First-principles data

At the r2SCAN+rVV10 level, FrPt₂Te₃ (R-3m) shows a number of 5d electrons per platinum atom in filled states of 9.0, a centroid of the occupied Pt 5d PDOS (E_VBM = 0) of -2.85 eV, a number of 5s electrons per tellurium atom in filled states of 1.8, a centroid of the occupied Te 5s PDOS (E_VBM = 0) of -11.32 eV, a number of 5p electrons per tellurium atom in filled states of 4.3 and a centroid of the occupied Te 5p PDOS (E_VBM = 0) of -2.86 eV. According to DFT (r2SCAN), K2BiInO4 (P2/m) has a number of 3p electrons per potassium atom in filled states of 5.9, a centroid of the occupied K 3p PDOS (E_VBM = 0) of -13.52 eV, a number of 6s electrons per bismuth atom in filled states of 1.8, a centroid of the occupied Bi 6s PDOS (E_VBM = 0) of -8.72 eV, a number of 6p electrons per bismuth atom in filled states of 1.4 and a centroid of the occupied Bi 6p PDOS (E_VBM = 0) of -4.00 eV. At the DFT (r2SCAN) level, PdAgSn (P4/nmm) shows a number of 5p electrons per tin atom in filled states of 2.7 and a mean energy of the filled tin 5p states measured from the Fermi level of -3.60 eV. At the r2SCAN+U level, Sr₄Sn₃VO₁₂ (Fmmm) shows a number of 5s electrons per tin atom in filled states of 0.5, a centroid of the occupied Sn 5s PDOS (E_VBM = 0) of -8.29 eV, a number of 5p electrons per tin atom in filled states of 0.9, a centroid of the occupied Sn 5p PDOS (E_VBM = 0) of -5.51 eV, a number of 3d electrons per vanadium atom in filled states of 2.9 and a centroid of the occupied V 3d PDOS (E_VBM = 0) of -3.65 eV. According to DFT (r2SCAN), SrMnRhGe₂ (I-4m2) has a number of 4p electrons per germanium atom in filled states of 3.3 and a mean energy of the filled germanium 4p states measured from the Fermi level of -2.97 eV. According to DFT (r2SCAN), filled skutterudite ThPt₄Ge₁₂ has a number of 6d electrons per thorium atom in filled states of 2.5, a mean energy of the filled thorium 6d states measured from the Fermi level of -3.02 eV, a number of 5f electrons per thorium atom in filled states of 0.6, a mean energy of the filled thorium 5f states measured from the Fermi level of -1.27 eV, a number of 5d electrons per platinum atom in filled states of 8.9 and a mean energy of the filled platinum 5d states measured from the Fermi level of -3.92 eV. According to DFT (r2SCAN), La₄PdAl (P2₁/m) has a number of 3p electrons per aluminum atom in filled states of 2.0 and a mean energy of the filled aluminum 3p states measured from the Fermi level of -1.33 eV. At the DFT (r2SCAN) level, ScCoIrGa (F-43m) shows a number of 3d electrons per scandium atom in filled states of 2.0, a mean energy of the filled scandium 3d states measured from the Fermi level of -2.49 eV, a number of 3d electrons per cobalt atom in filled states of 7.9, a mean energy of the filled cobalt 3d states measured from the Fermi level of -1.60 eV, a number of 5d electrons per iridium atom in filled states of 8.1 and a mean energy of the filled iridium 5d states measured from the Fermi level of -2.77 eV.